{"formula": "trigonal Sn2PtSSe5", "sg": "P3m1, trigonal", "case": "P = 4 GPa", "xc": "r2SCAN+rVV10", "volume per atom [Å^3/atom]": 21.9}
{"formula": "trigonal Re3SnS6Se2", "sg": "P3m1, trigonal", "xc": "rVV10", "volume per atom [Å^3/atom]": 20.6}
{"formula": "Sr2MgAlIn2", "sg": "Cm", "xc": "r2SCAN+D3(BJ)", "volume per atom [Å^3/atom]": 28.3}
{"formula": "orthorhombic SrMgPdSnGe", "sg": "C2221, orthorhombic", "xc": "rev-vdW-DF2", "volume per atom [Å^3/atom]": 23.6}